With r2SCAN+rVV10, we obtain for rhombohedral MgSe8Sr3Y3 [R-3m] a plasma frequency of 2.38 eV, a √⟨v_F²⟩ of 5.24 ×10⁵ m/s, a resistivity–mean free path product (ρλ) of 45.6 ×10⁻¹⁶ Ω m², an ωp,min of 2.32 eV, a maximum plasma frequency of 2.41 eV and a resistivity × MFP along the best axis of 44.9 ×10⁻¹⁶ Ω m². Calculations on CaYPtAu [Amm2] with r²SCAN yield a plasma frequency of 4.31 eV, a √⟨v_F²⟩ of 5.03 ×10⁵ m/s, a resistivity–mean free path product (ρλ) of 14.8 ×10⁻¹⁶ Ω m², an ωp,min of 3.80 eV, a maximum plasma frequency of 4.81 eV and a resistivity × MFP along the best axis of 13.1 ×10⁻¹⁶ Ω m². Calculations on CrMnGaC [R3m] with r²SCAN yield a plasma frequency of 1.36 eV, a √⟨v_F²⟩ of 1.64 ×10⁵ m/s, a resistivity–mean free path product (ρλ) of 50.0 ×10⁻¹⁶ Ω m², an ωp,min of 0.40 eV, a maximum plasma frequency of 1.64 eV and a resistivity × MFP along the best axis of 34.5 ×10⁻¹⁶ Ω m². With r²SCAN, we obtain for Fe4Rh2GaSi [P-4m2] a plasma frequency of 4.74 eV, a √⟨v_F²⟩ of 4.15 ×10⁵ m/s, a resistivity–mean free path product (ρλ) of 11.1 ×10⁻¹⁶ Ω m², an ωp,min of 4.70 eV, a maximum plasma frequency of 4.82 eV and a resistivity × MFP along the best axis of 10.9 ×10⁻¹⁶ Ω m². With r²SCAN, we obtain for hexagonal CdCeCu [P-62m] a plasma frequency of 3.33 eV, a √⟨v_F²⟩ of 3.25 ×10⁵ m/s, a resistivity–mean free path product (ρλ) of 16.1 ×10⁻¹⁶ Ω m², an ωp,min of 2.94 eV, a maximum plasma frequency of 3.98 eV and a resistivity × MFP along the best axis of 10.9 ×10⁻¹⁶ Ω m². With r²SCAN, we obtain for TiCrSi2 [Pbam] a plasma frequency of 1.74 eV, a √⟨v_F²⟩ of 1.65 ×10⁵ m/s, a resistivity–mean free path product (ρλ) of 29.6 ×10⁻¹⁶ Ω m², an ωp,min of 1.64 eV, a maximum plasma frequency of 1.79 eV and a resistivity × MFP along the best axis of 28.1 ×10⁻¹⁶ Ω m². With r²SCAN, we obtain for orthorhombic CrRu3 [Imm2] a plasma frequency of 4.91 eV, a √⟨v_F²⟩ of 3.96 ×10⁵ m/s, a resistivity–mean free path product (ρλ) of 9.03 ×10⁻¹⁶ Ω m², an ωp,min of 3.52 eV, a maximum plasma frequency of 5.56 eV and a resistivity × MFP along the best axis of 7.42 ×10⁻¹⁶ Ω m². Calculations on orthorhombic Ba3InPd3 [Cmcm] with r²SCAN yield a plasma frequency of 2.17 eV, a √⟨v_F²⟩ of 2.65 ×10⁵ m/s, a resistivity–mean free path product (ρλ) of 31.4 ×10⁻¹⁶ Ω m², an ωp,min of 1.62 eV, a maximum plasma frequency of 2.75 eV and a resistivity × MFP along the best axis of 22.5 ×10⁻¹⁶ Ω m².